Calculated properties

1. NbMo₃C₂N₂ [P6̄m2], neutral vacancy on the carbon sublattice, cell size N_atoms = 32: r²SCAN+D3(BJ) density of states within about 0.4 eV of the Fermi energy 0.314 states/eV per atom
2. Zr₄ZnN₃ [P6₃/mmc], nickel-on-zinc substitution, site fraction 1/6: DFT-HSE06 density of states within about 0.4 eV of the Fermi energy 0.331 states/eV per atom
3. TiWSi [Pnma], neutral vacancy on the titanium sublattice, cell size N_atoms = 24: r²SCAN+SOC density of states within about 0.4 eV of the Fermi energy 0.374 states/eV per atom
4. SnGe₅Si₅C [Cm]: DFT-r2SCAN density of states within about 0.4 eV of the Fermi energy 0.101 states/eV per atom, enthalpy of mixing ΔH_mix from the Cm end members Sn₆Si₅C and Ge₆Si₅C 44.57 meV per atom